First-principles data

formula  symmetry  case  method  calculated band gap [eV]
InAu2Lu2 (100) surface  P4/mbm, No. 127  3.9 Å film  DFT (PBEsol)  0.0
Sn2InPd3 (110) surface  Cmcm, No. 63  12.2 Å film  r2SCAN meta-GGA  0.0
Ga4N3P  -  (11-20) film, about 8 Å thick (on the ordered crystal's own axes), with Sb for the outermost P  HSE06 hybrid DFT  1.2
ordered Ba0.5Ca0.5  P4/nmm, No. 129  -  HISS  0.0